HSE06 predicts that a (001)-oriented surface of m-zirconium oxide (10.6 Å film) (remark: doubtful: a label or description may not fit the structure that was computed) has an ionisation energy of 8.17 eV.
PBE gives the (11-20) surface of Cd2SSe [P3m1] (8.6 Å film) an ionisation energy of 5.98 eV.
PBE gives an atomically thin sheet of HfZrSeO5 (remark: doubtful) an ionisation energy of 4.88 eV.
LDA predicts that an atomically thin sheet of ordered Al0.5In0.25Ga0.25Te0.25Se0.75 (remark: doubtful) has an ionisation energy of 5.94 eV.